PdK₂Cl₄F₂ [I4/mmm, #139]; r2SCAN; average Bader charge of K: 0.89 e; average Bader charge of Pd: 1.32 e; average Bader charge of Cl: -0.46 e; average Bader charge of F: -0.62 e
Pt₃La₃Ca [R3̄, #148]; r2SCAN; average Bader charge of Ca: 1.34 e; average Bader charge of La: 1.41 e; average Bader charge of Pt: -1.86 e
CdHg₂Te₂Se [Cmc2₁, #36]; r2SCAN+rVV10; average Bader charge of Hg: 0.24 e; average Bader charge of Cd: 0.71 e; average Bader charge of Te: -0.28 e; average Bader charge of Se: -0.63 e
Zr₅H₈ [I4/m, #87]; r2SCAN; average Bader charge of Zr: 1.35 e; average Bader charge of H: -0.81 e